N on O's site in amorphous InGaZnO4 of low density (5.24 g/cm³), at an O site originally bonded to Zn at 1.86 Å, Zn at 1.89 Å, In at 2.05 Å by r2SCAN meta-GGA (remark: a learned potential made the glass; not checked against measurements, and a related check on crystals missed; one site in one model) -> O-vacancy filling reaction energy vs. ½N2 (q_empty = 0, q_filled = -1, EF at CBM, favorable below zero) 0.42 eV, O-vacancy filling reaction energy vs. ½N2 (q_empty = +2, q_filled = -1, EF at CBM, favorable below zero) 0.42 eV